Cd2Be2ZnTe5 (space group R3m) was studied in PBEsol, where its formation enthalpy equals -0.30 eV per atom.

C11b niobium disilicide (space group I4/mmm) (+0.5% (001) biaxial strain) was studied in PET-OMat-S (machine-learned potential), where its min. optical phonon freq. at Γ (imag. as negative) equals 233.2 cm⁻¹.

Within HSE06, GeSi3 (space group P-4m2) (+2.4% (100) biaxial strain) is found to have a calculated band gap of 0.78 eV.

Cu2Cr2PAs (space group P4mm) was studied in r2SCAN, where its net magnetization equals 0.02 μB per atom.

Hf2Zr3Pb (space group P-6m2) was studied in PBEsol, where its volume equals 22.7 Å³ per atom.

GaAlNAs (space group P2221) was studied in PBE, where its calculated band gap equals 0.00 eV.

Within PBEsol, a nanosheet of Hf3SnSe2S6 (under an in-plane biaxial strain of +1.5%) is found to have an E_strain of 4.621 meV/atom and an average in-plane stress σ_2D (+ tensile, − compressive) of 1.248 N/m.

CdZn3Te4 (space group P3m1) (-1.2% (0001) biaxial strain) was studied in r2SCAN, where its directionally averaged hole effective mass (harmonic mean) equals 0.313 m_0.

KRbSn2I6 (space group P4/mmm) was studied in PBE+D3(BJ), where its volume equals 47.8 Å³ per atom.

Within SevenNet-0 (machine-learned potential), Ge3As4 (space group Fd-3m) is found to have a bulk modulus K of 66 GPa.

Within MACE-MPA-0 (machine-learned potential), Fe3Ir4Ni2Si3 (space group P-3m1) is found to have a formation enthalpy of -0.29 eV per atom.

PtNi3Ge2Si2 (space group Pm) (+3.6% (100) biaxial strain) was studied in PBEsol, where its longest center-to-vertex distance in the Ge coordination polyhedron equals 2.843 Å and its perpendicular strain ε_⊥ along the (100) normal equals -3.679 %.